Compound, Symmetry, Method, Result
La3ScGe2, Immm, DFT-r2SCAN, magnetic moment 0.36 μB/atom
RbGaH₃, No. 44, DFT-r2SCAN, nearest neighbours (Ga–H) 1.61 Å; nearest neighbours (Rb–H) 2.80 Å